First-principles data

rev-vdW-DF2 predicts that bond scission in AlH(CH3)2* to give AlH(CH3)* and CH3* on the NiAl(110) slab terminated by Al and Ni and precovered with nickel at 22.4 atoms/nm² (slab cell with a surface area of 0.94 nm²) (remark: this method missed its lab check on clean surfaces' barriers; the surface itself rearranges) has a saddle-point energy with respect to the gaseous reactant of -2.44 eV and a transition-state destabilization relative to the clean surface, both energies referenced to the gas (positive = less stable) of -1.05 eV.
DFT-r2SCAN gives a H–F defect pair (H_i–F_O) in rhombohedral LaAlO3 (charge 0, C1 symmetry, local vibrational mode: the highest of 3) a harmonic frequency shift on replacing the defect's hydrogen with deuterium of -415.0 cm^-1 and a ratio of harmonic wavenumbers before and after replacing the H atom in the defect with deuterium of 1.397.